Computed values

r2SCAN+rVV10 predicts that In15TcSe16S8 (P1) has a density of 4.28 g/cc, a ΔE vs. competing phases of 148 meV/atom and a cohesive energy of 3.41 eV/atom.